First-principles data

C12H16BN6NaS3 (No. 2) was studied in r2SCAN+rVV10, where its C–H nearest-neighbor distance equals 1.08 angstrom, its B–H nearest-neighbor distance equals 1.20 angstrom, its C–N nearest-neighbor distance equals 1.36 angstrom, its C–S nearest-neighbor distance equals 1.69 angstrom and its Na–H nearest-neighbor distance equals 2.76 angstrom. F5O7V4 (No. 1) was studied in r2SCAN+U, where its 3d-projected electron count per V site in the occupied bands equals 2.8, its V 3d-band center vs. VBM (occupied states) equals -4.57 eV, its 2p-projected electron count per O site in the occupied bands equals 4.6, its O 2p-band center vs. VBM (occupied states) equals -3.65 eV, its 2p-projected electron count per F site in the occupied bands equals 5.6 and its F 2p-band center vs. VBM (occupied states) equals -4.51 eV. The 99Ru Mössbauer parameters of AsLiRu (No. 129) was studied in r2SCAN, where its δ(Ru) relative to metallic Ru equals -0.48 mm/s, its ruthenium nuclear quadrupole coupling e²Qq equals 0.37 mm/s, its principal component of the electric field gradient at the ruthenium site equals 4.73 ×10²¹ V/m² and its Ru quadrupolar asymmetry parameter η_Q equals 0.00. Within r2SCAN, MgPdSn2 (No. 11) is found to have a magnitude of C_Q(Pd) of 19.9 MHz, a position of the highest-frequency peak in the palladium NQR spectrum of 5.52 MHz, a principal component of the electric field gradient at the tin site of 7.15 ×10²¹ V/m² and a Sn quadrupolar asymmetry parameter η_Q of 0.25.